Compound, Space group, Case, Method, Remark, Formation energy [eV]
InGaAl3P5 (indium gallium aluminum phosphide), Cm, "neutral Ga self-interstitial, 30-atom cell, chemical potentials of the pure elements", r²SCAN, -, 3.59
Ti3PtC2 (titanium platinum carbide), P63/mmc, "neutral Ti monovacancy (6-fold site), 48-atom cell, chemical potentials of the pure elements", r²SCAN, -, 7.29
Hf2TaS5Te, P3m1, "neutral Hf on the Ta site, 36-atom cell, chemical potentials of the pure elements", r²SCAN, doubtful: it includes the strain energy of another functional's geometry, -1.99
BaSr2Mn2Si4O14, C2, "neutral Mn vacancy (4-fold site), 46-atom cell, from the pure elements", HSE06, -, 8.81
Cd3HgTe4, Pmm2, "neutral Cd-on-Hg antisite, 32-atom cell, from the pure elements", PBEsol+D3(BJ), doubtful: it includes the strain energy of another functional's geometry, -0.39
intermetallic Pd3Au, I4/mmm, "neutral Au on the Pd site (site 2 of 2), supercell size: 32 atoms, chemical potential limit: Au-rich", PBEsol, -, -0.18
SnGe4Si, Cm, "neutral Ge on the Sn site (next to 2 Ge and 2 Si), 36-atom cell, chemical potentials of the pure elements", optB88-vdW, doubtful: it includes the strain energy of another functional's geometry, -0.34
Hf4ZrSSe9, P3m1, "neutral Zr on the Hf site (site 4 of 4), 45-atom cell, chemical potentials of the pure elements", r²SCAN+D3(BJ), -, -0.07
TiMo2Si2C5, R3m, "neutral Si monovacancy (site 1 of 2), 40-atom cell, chemical potentials of the pure elements", PBEsol, -, 6.06
MnGe2Cl6, C2/m, "neutral H interstitial, 27-atom cell, from the pure elements", r²SCAN+rVV10, -, 1.59
Cu3Ge (copper germanide), P63/mmc, "neutral Ge monovacancy, supercell size: 24 atoms, chemical potential limit: Cu-rich", optPBE-vdW, -, 0.99
NiBi2O6 (nickel bismuth oxide), Pnnm, "neutral Ni monovacancy, 36-atom cell, chemical potentials of the pure elements", r²SCAN, -, 5.84
ordered Hf1.5Zr0.5Mn, P4/mmm, "neutral Hf monovacancy (14-fold site), 24-atom cell, chemical potentials of the pure elements", PBEsol, -, 4.61
SrCuSi3 (strontium copper silicide), I4mm, "neutral Sr monovacancy, 25-atom cell, chemical potentials of the pure elements", mBEEF, doubtful: it includes the strain energy of another functional's geometry, 3.01
Ga5AlAs2Sb4, Pmm2, "neutral Ga monovacancy (site 3 of 5), 24-atom cell, chemical potentials of the pure elements", WC, doubtful: it includes the strain energy of another functional's geometry, 2.28
intermetallic La2YAg, C2/m, "neutral Ag self-interstitial, 32-atom cell, chemical potentials of the pure elements", PET-OMAD-S (machine-learned potential), -, -0.17